Computed values

Gd/Ti co-doped HfO2 (6.25/3.12 cat.%, antipolar o-phase, Pbca) with 1.56% of its O sites vacant for charge balance, zero stress, one Hf29Gd2TiO63 special quasirandom structure (SQS) | HSE06 on r2SCAN+rVV10 geometries (remark: not checked against measurements) | energy relative to the polar Pca21 phase -9.9 meV per formula unit
m-ZrO2 (space group P21/c) with uncompensated oxygen vacancies at 6.25% of oxygen sites, no external stress, supercell composition Zr32O60 | PBEsol (remark: not checked against measurements) | energy relative to the polar Pca21 phase -37.3 meV per formula unit
Ga/Sc co-doped Hf0.5Zr0.5O2 (6.25/6.25 cat.%, antipolar o-phase, Pbca) with 3.12% of its O sites vacant for charge balance, zero stress, one Hf14Zr14Ga2Sc2O62 special quasirandom structure (SQS) | LDA (remark: not checked against measurements; a more distorted form of the stress-free polar phase is lower) | energy relative to the polar Pca21 phase -14.0 meV per formula unit
antipolar orthorhombic (Pbca) HfO2 doped with 9.38 cat.% Ti, zero stress, one Hf29Ti3O64 special quasirandom structure (SQS) | HSE06 on r2SCAN+rVV10 geometries (remark: not checked against measurements) | energy relative to the polar Pca21 phase -5.2 meV per formula unit
P42/nmc-phase HfO2 with 3.12% La and 3.12% Gd cation substitution, compensated by vacancies on 1.56% of the O sites, zero stress, one Hf30LaGdO63 special quasirandom structure (SQS) | LDA (remark: the same calculation in r2SCAN+rVV10 missed its lab check; the tetragonal cell is distorted, and is tetragonal only on average) | energy relative to the polar Pca21 phase 13.3 meV per formula unit
tetragonal (P42/nmc) Hf0.5Zr0.5O2 with La on 3.12% of the cation sites and Ta on 3.12% of the cation sites, stress-free, one quasi-random Hf15Zr15LaTaO64 cell | HSE06 on r2SCAN+rVV10 geometries (remark: the same calculation in r2SCAN+rVV10 missed its lab check) | energy relative to the polar Pca21 phase 47.4 meV per formula unit
Sr-doped tetragonal HfO2 (P42/nmc, 6.25% cation substitution, 3.12% of O sites vacant for charge compensation) with dopants sequentially filling adjacent cation planes perpendicular to the b axis of the polar phase, no external stress, supercell composition Hf30Sr2O62 | LDA (remark: the same calculation in r2SCAN+rVV10 missed its lab check; the tetragonal cell is distorted, and is tetragonal only on average) | energy relative to the polar Pca21 phase -23.2 meV per formula unit
antipolar orthorhombic Pbca HfO2 with an ytterbium cation fraction of 12.5% and a compensating oxygen-vacancy concentration of 3.12% of O sites, zero stress, one Hf28Yb4O62 special quasirandom structure (SQS) | r2SCAN+rVV10 (remark: not checked against measurements) | energy relative to the polar Pca21 phase -5.6 meV per formula unit